BaAu2O4 (I41/a), interstitial O, in equilibrium with the phases into which the crystal would decompose
functional: r²SCAN with HSE06 band edges
remark: further charges may be stable
formation energy with Fermi level at valence band top (charge 0): 2.33 eV
formation energy with Fermi level at valence band top (charge -1): 5.61 eV
formation energy with Fermi level at valence band top (charge -2): 8.77 eV

Mg₂GeO₄ (Imma, #74), Li-for-Mg substitution (Li(Mg)), reduced coordinates (0, 0.25, 0.64), position 4e
functional: r²SCAN with HSE06 band edges
remark: further charges may be stable
unpaired electrons (charge 0): 1
unpaired electrons (charge -1): 0.00

RuO2 (P42/mnm), dilute Ti solute on Ru's site
functional: DFT-r2SCAN
remark: with a chemical potential of -1.38 eV for the replaced atom
heat of solution from its element: -7.23 eV

SnSeS (C2/m)
functional: DFT-HSE06
calculated layer band gap: 1.71 eV

GeAsSe (C2/m, #12), S-for-Se substitution (S(Se)), at the allowed chemical potentials that minimize its formation energy
functional: r²SCAN+rVV10 with HSE06 band edges
formation energy with Fermi level in mid gap: 0.10 eV

Mg₆SnO₈ (Fm3̄m, #225), (100) face, O-terminated, with Mg₄O₂ beneath, from the bulk band edges
functional: DFT-r2SCAN
electron affinity: 1.2 eV

AgZn₂GaSe₄ (I4̄2m, #121), Ag vacancy (Va(Ag)) diffusion, ion charge: 1, path: the easiest
functional: r²SCAN on a learned potential's paths
migration barrier: 1.43 eV

Hg₀.₇₄₃Zn₀.₂₅₇Te (F4̄3m, #216), substitutionally disordered alloy
functional: DFT-HSE06
calculated band gap with spin-orbit coupling: 0.21 eV
calculated gap bowing: 0.29 eV

KCu₄AsS₄ (P2₁, #4), self-trapped hole (STH)
functional: DFT-r2SCAN
remark: no self-trapped carrier was found
trapping energy: 0.00 eV

Ga₂GeO₄ (Ama2, #40)
functional: DFT-r2SCAN
calculated least direct gap: 3.95 eV

Ba₂GeSb₄S₁₀ (P4₂/mbc, #135), K-for-Ba substitution (K(Ba))
functional: DD-RSH-CAM
transition level above valence band (+1/-1): 0.46 eV
transition level below conduction band (+1/-1): 1.67 eV

MgO, Zn interstitial migration, rock-salt, charge state 0
functional: RPA+ on r²SCAN's orbitals
remark: this method missed its lab check
migration barrier (in all three dimensions): 0.87 eV